Calculated properties

Within rev-vdW-DF2, CHCHCHCHC adsorbed on Ru(0001) is found to have a shortest C–Ru bond length between adsorbate and surface of 1.97 angstrom, a shortest H–Ru bond length between adsorbate and surface of 1.91 angstrom, a longest C–C bond in the adsorbed species of 1.44 angstrom and a longest C–H bond in the adsorbed species of 1.18 angstrom.